Compound	Space group	Theory	Remark	Formation enthalpy [eV/atom]
CdPrTlSe$_{3}$	Cmcm	MACE-MPA-0 (machine-learned potential)	-	-1.08
Pd$_{3}$IrZr$_{2}$Si$_{4}$	P-4m2	DFT-r2SCAN	-	-0.80
LiYO$_{2}$	P6$_{3}$/mmc	DFT-r2SCAN	-	-3.12
TiSc$_{2}$P$_{3}$	P-3m1	DFT-r2SCAN	-	-1.54
MoZrPdSe$_{6}$	P3m1	MACE-MPA-0 (machine-learned potential)	doubtful: it includes the strain energy of another functional's geometry	-0.61
CoCr	P4/mmm	RPA@r2SCAN	-	0.11
MnTl$_{2}$SiTe$_{4}$	I-42m	DFT-PBEsol	-	-0.14
In$_{3}$B$_{2}$NAs$_{4}$	Imm2	DFT-HSE06	doubtful: it includes the strain energy of another functional's geometry	0.29